DFT results

| compound | symmetry | system | method | remark | result |
|---|---|---|---|---|---|
| Hf3ZrC2N2 | Pmm2 | O substituting for N (next to 6 Hf), 12.5% O | PBEsol | - | DOS near E_F (about ±0.4 eV) 0.231 states/eV per atom |
| HfGeTe₄ | Cmc2₁ | (110) slab, 3.8 Å thin film | HSE06@PBE | - | electron affinity 3.4 eV |
| NbMoN₂ | P6̄m2 | (112̄0) slab, 5.9 Å thin film | PBEsol | - | work function φ 4.1 eV |
| Zn₃CdSn₂O₈ | Pm | - | PBEsol | doubtful: the cell and its end members may not have kept one structure | energy of mixing ΔE_mix (reference states: Cd₂SnO₄ and Zn₂SnO₄, both in space group Pbam) 38.04 meV atom⁻¹ |
| Hf₂Zr₃TiN₆ | P3m1 | nitrogen-site oxygen (ON) (site 6 of 6), 16.7% O substitution | optB86b-vdW | - | DOS near E_F (about ±0.4 eV) 0.352 states/eV per atom |
| AlGa₃N₄ | Amm2 | - | PBEsol | - | ε(0) 10 |
| Os2Ru2GeSn3 | P1 | - | MACE-MPA-0 (machine-learned potential) | - | B_0 160 GPa |
| CoNiGeSi₃ | R3m | nickel-site aluminum (AlNi), 1 of 4 replaced | r2SCAN | - | DOS near E_F (about ±0.4 eV) 0.295 states/eV per atom |
| Mo₃WS₈ | - | two-dimensional (2D) nanosheet | PET-OMAD-S+D3(BJ) (machine-learned potential) | - | enthalpy of formation -0.9 eV atom⁻¹ |
| Zn2SO | P4/mmm | (110) surface, 9.5 Å film | revPBE | - | E_surf -0.1 J/m² |
| In2TeSe | - | sheet | HSE06@PBE | doubtful | E_vac − E_VBM 6.0 eV |
| Ga3SeS2 | C2/m | sheet, 2 layers | PBE+D3(BJ) | - | electron affinity 3.9 eV |
| Si₂N₂O (disilicon dinitride oxide) | - | thin film exposing the (010) face, thickness ≈ 8 Å, As substituted for the outermost N | PBE+D3 | - | E_vac − E_VBM 4.8 eV |
| hexagonal Laves phase CaMg₂ | - | neutral calcium-on-magnesium antisite defect (CaMg) (12-fold site), 36-atom simulation cell | r2SCAN | - | average outward displacement of the defect's nearest neighbors 0.093 Å; largest displacement of a host atom 0.126 Å |
| BaAg₂TiSe₄ | I222 | (001) slab, 12.6 Å thin film | LDA | doubtful: it includes the strain energy of another functional's geometry | E_surf 0.4 J/m² |
| Na₂Au | I4/mcm | sodium-site cadmium (CdNa), 1 of 16 replaced | PBE | - | DOS near E_F (about ±0.4 eV) 0.297 states/eV per atom |
| PbTiCl₆ | R3 | - | PET-MAD-S 1.6+D3(BJ) (machine-learned potential) | - | elastic tensor component C44 6.01 GPa; Poisson's ratio (Voigt–Reuss–Hill average) 0.335 |
| In₄SbAs₃ | I4̄2m | - | RPBE+D3 | doubtful: it includes the strain energy of another functional's geometry | energy of mixing ΔE_mix (reference states: InSb and InAs, both in space group I4̄m2) 8.531 meV atom⁻¹ |
| TiH₂ (titanium dihydride) | - | thin film exposing the (111) face, thickness ≈ 10 Å, Cl substituted for the outermost H | PBEsol | - | computed bandgap 0.0 eV |
| Hf₃SnO₈ | Immm | neutral vacancy on the oxygen sublattice (VO) (site 1 of 3), 24-atom simulation cell | r2SCAN | - | average outward displacement of the defect's nearest neighbors -0.040 Å; largest displacement of a host atom 0.655 Å |
| In₂TeS | - | two-dimensional (2D) nanosheet | PBE | - | E_vac − E_VBM 5.3 eV |
| HfZrCN | R3m | (11-20) surface, 8.1 Å film | PBE | - | DOS near E_F (about ±0.2 eV) 0.252 states/eV per atom |
| Mo4SeS3Te4 | - | neutral Mo vacancy (next to 3 S and 3 Te) in a sheet, 36-atom cell | HSE06 | doubtful: a hybrid seldom loses a moment, so this one has probably kept a false state from its start | computed widest gap in the density of states around E_F 0.566 eV; computed energy gap between occupied and unoccupied states 0.566 eV; total magnetic moment per cell 0.000 Bohr magnetons; max. atomic spin moment m_s 0.244 Bohr magnetons |
| rhombohedral barium titanium oxide | R3m | neutral vacancy on the barium sublattice (VBa), 35-atom supercell, referenced to the pure elements | MACE-MPA-0 (machine-learned potential) | - | formation enthalpy 8.2 eV |
| Rh₃Co₇Ru₂ | P321 | - | SevenNet-0 (machine-learned potential) | - | enthalpy of formation 0.1 eV atom⁻¹ |
| SnBiSbTe₄ | R3̄m | - | r2SCAN+rVV10 | - | computed bandgap 0.5 eV |
| FeCo₆Pt₇ | P4/mmm | platinum-site lead (PbPt) (site 3 of 4), 14.3% Pb substitution | PBE | - | unit cell dimension a 2.770 Å; cell length c 26.09 Å; average nearest-neighbor distance at the 12-coordinate dopant site 2.888 Å; change in average atomic volume 5.051 % |
| MgSiO3 | C2/m | (100) surface, 12.6 Å film | PBE | - | E_vac − E_VBM 7.7 eV |
| Te₂Se | C2 | (100) slab, 7.2 Å thin film | HSE03 | - | electron affinity 3.9 eV |
| YScP₂O₈ | I4̄m2 | - | SevenNet-0 (machine-learned potential) | - | enthalpy of formation -3.0 eV atom⁻¹ |
| Pt₂GeSi | Pmc2₁ | - | PET-OMAD-S (machine-learned potential) | without LO-TO splitting | highest optical phonon frequency at Γ 380 cm⁻¹ |
| Hf₂V₂CN₃ | C2/m | (010) slab, 7.7 Å thin film | LDA | - | DOS near E_F (about ±0.2 eV) 0.651 states/eV per atom |